Calculated properties

Crystal, Symmetry, Theory, Result
CaMg₂Ga₆, "P6/mmm, no. 191", r2SCAN meta-GGA, bare intraband plasma frequency ħω_p 6.82 eV; minimum unscreened plasma energy over polarizations 5.67 eV; ħω of the lowest plasmon 13.73 eV; −Re(ε)/Im(ε) at a wavelength of 633 nm 0.04; solar absorptance of an opaque sample 26 %; visible light transmittance of a 10 nm film 13 %
Fe₁₂As₅, "R32, no. 155", r2SCAN meta-GGA, bare intraband plasma frequency ħω_p 1.61 eV; minimum unscreened plasma energy over polarizations 1.32 eV; −Re(ε)/Im(ε) at a wavelength of 633 nm 0.11; solar absorptance of an opaque sample 41 %; visible light transmittance of a 10 nm film 24 %; interband ε_2 averaged over 800–2500 nm 49
Ta₂Cr₃Co, "R3̄m, no. 166", r2SCAN meta-GGA, bare intraband plasma frequency ħω_p 4.02 eV; minimum unscreened plasma energy over polarizations 3.89 eV; ħω of the lowest plasmon 10.10 eV; solar absorptance of an opaque sample 38 %; visible light transmittance of a 10 nm film 12 %; width of the photon-energy range with hyperbolic dispersion 0.00 eV
Cu₄Zn₈In, "I4/mmm, no. 139", r2SCAN meta-GGA, bare intraband plasma frequency ħω_p 6.14 eV; minimum unscreened plasma energy over polarizations 6.06 eV; ħω of the lowest plasmon 12.53 eV; −Re(ε)/Im(ε) at a wavelength of 633 nm 1.3; solar absorptance of an opaque sample 19 %; visible light transmittance of a 10 nm film 15 %
Pd₃Sb, "I4/mmm, no. 139", r2SCAN meta-GGA, bare intraband plasma frequency ħω_p 3.31 eV; minimum unscreened plasma energy over polarizations 3.24 eV; ħω of the lowest plasmon 13.95 eV; −Re(ε)/Im(ε) at a wavelength of 633 nm 0.39; solar absorptance of an opaque sample 34 %; visible light transmittance of a 10 nm film 20 %
FeCo₅Al₄, "P4/mmm, no. 123", r2SCAN meta-GGA, bare intraband plasma frequency ħω_p 3.76 eV; minimum unscreened plasma energy over polarizations 2.86 eV; ħω of the lowest plasmon 18.62 eV; solar absorptance of an opaque sample 46 %; visible light transmittance of a 10 nm film 24 %; width of the photon-energy range with hyperbolic dispersion 0.00 eV
SrLaPd₂, "Amm2, no. 38", r2SCAN meta-GGA, bare intraband plasma frequency ħω_p 3.95 eV; minimum unscreened plasma energy over polarizations 3.40 eV; ħω of the lowest plasmon 9.93 eV; solar absorptance of an opaque sample 50 %; visible light transmittance of a 10 nm film 37 %; width of the photon-energy range with hyperbolic dispersion 0.00 eV
Hf₆PtBi₂, "P6̄2m, no. 189", r2SCAN meta-GGA, bare intraband plasma frequency ħω_p 3.40 eV; minimum unscreened plasma energy over polarizations 1.56 eV; ħω of the lowest plasmon 17.71 eV; −Re(ε)/Im(ε) at a wavelength of 633 nm 0.01; solar absorptance of an opaque sample 44 %; visible light transmittance of a 10 nm film 23 %
RhPt2Cu, P4/mmm, r2SCAN meta-GGA, bare intraband plasma frequency ħω_p 6.42 eV; minimum unscreened plasma energy over polarizations 6.24 eV; ħω of the lowest plasmon 22.18 eV; −Re(ε)/Im(ε) at a wavelength of 633 nm 0.88; solar absorptance of an opaque sample 22 %; visible light transmittance of a 10 nm film 17 %
La₃Co₂Sn₇, "Cmmm, no. 65", r2SCAN meta-GGA, bare intraband plasma frequency ħω_p 3.07 eV; minimum unscreened plasma energy over polarizations 1.96 eV; ħω of the lowest plasmon 14.06 eV; solar absorptance of an opaque sample 44 %; visible light transmittance of a 10 nm film 21 %; width of the photon-energy range with hyperbolic dispersion 0.00 eV
Rh₃Ir₂Zn, "P4/mmm, no. 123", r2SCAN meta-GGA, bare intraband plasma frequency ħω_p 6.67 eV; minimum unscreened plasma energy over polarizations 5.44 eV; −Re(ε)/Im(ε) at a wavelength of 633 nm 0.53; solar absorptance of an opaque sample 23 %; visible light transmittance of a 10 nm film 10 %; width of the photon-energy range with hyperbolic dispersion 0.00 eV
Ca₂FeAgN, "P4/mmm, no. 123", r2SCAN meta-GGA, bare intraband plasma frequency ħω_p 2.99 eV; minimum unscreened plasma energy over polarizations 2.55 eV; ħω of the lowest plasmon 1.21 eV; width of the transparent window on the high-energy side of the plasmon 0.00 eV; solar absorptance of an opaque sample 52 %; visible light transmittance of a 10 nm film 26 %
Y5Sb4P, I4/mmm, r2SCAN+rVV10, bare intraband plasma frequency ħω_p 1.90 eV; ħω of the lowest plasmon 15.22 eV; solar absorptance of an opaque sample 61 %; visible light transmittance of a 10 nm film 37 %; width of the photon-energy range with hyperbolic dispersion 0.00 eV; interband ε_2 averaged over 800–2500 nm 8.5
Sr₂Cu₆ZnAl, "C2/m, no. 12", r2SCAN meta-GGA, bare intraband plasma frequency ħω_p 4.10 eV; minimum unscreened plasma energy over polarizations 3.39 eV; ħω of the lowest plasmon 10.86 eV; −Re(ε)/Im(ε) at a wavelength of 633 nm 0.99; solar absorptance of an opaque sample 29 %; visible light transmittance of a 10 nm film 37 %
Ba₂MgAg₄Ga₃, "P4̄m2, no. 115", r2SCAN meta-GGA, bare intraband plasma frequency ħω_p 4.01 eV; minimum unscreened plasma energy over polarizations 3.35 eV; ħω of the lowest plasmon 9.46 eV; −Re(ε)/Im(ε) at a wavelength of 633 nm 0.78; solar absorptance of an opaque sample 33 %; visible light transmittance of a 10 nm film 34 %
Zr₂Co₂₁B₆, "Fm3̄m, no. 225", r2SCAN meta-GGA, bare intraband plasma frequency ħω_p 2.76 eV; solar absorptance of an opaque sample 41 %; visible light transmittance of a 10 nm film 18 %; interband ε_2 averaged over 800–2500 nm 42